Q: What does r2SCAN meta-GGA give for N in an interstitial position neighboring a S atom occupying an O lattice site (N_i–S_O) in monoclinic hafnium dioxide (-3 charge state, on the oxygen site with 3 hafnium neighbors between 2.04 and 2.14 Å)?
A: The atoms-in-molecules (AIM) charge of one hafnium atom 1.9 Å from the defect's center is 2.48 e, the atoms-in-molecules (AIM) charge of one hafnium atom 2.0 Å from the defect's center is 2.57 e, the atoms-in-molecules (AIM) charge of one oxygen atom 2.2 Å from the defect's center is -1.27 e, the q_Bader(Hf) averaged over 2 atoms 2.3 Å from the defect center is 2.58 e, the q_Bader(O) averaged over 2 atoms 2.6 Å from the defect center is -1.29 e and the atoms-in-molecules (AIM) charge of one oxygen atom 2.7 Å from the defect's center is -1.36 e.

Task: estimate the r2SCAN on r2SCAN+rVV10 geometries result for a Hf atom (in C2H8HfInO3; bonded to 3 O, and to 2 O of the surface) of the adsorbed product of the step Hf-O-H* + InMe3 → Hf-O-InMe2* + CH4 (earlier: HfCl4 binds at O-H and loses Cl as HCl, then H2O replaces the grafted group's Cl with OH, releasing HCl (three times)) on (101) face of alpha-cristobalite SiO2 carrying 4.9 hydroxyls per square nanometre as single silanols (adsorbate coverage of 0.61 per nm²) (remark: the product may have lower forms).
Answer: Hf Bader charge (ground state) 2.60 e, Bader charge of Hf with the core hole (hole charge included) 2.75 e and number of electrons gained by the adsorbate on core-hole formation from Bader analysis, which overestimates the charge transfer 0.31